Calculated properties

crystal; space group; system; expt.; theory; density of states within about 0.2 eV of the Fermi level [states/eV per atom]; spin polarisation near the Fermi level [%]; largest spin moment on one atom [μB]
MnFeAs; P-62m, hexagonal; +1% biaxial strain in the (0001) plane; unstrained MnFeAs (P4/nmm): ordered moment 3.6 μB (for Mn, neutron diffraction); PBEsol; 0.660; -62.73; 2.934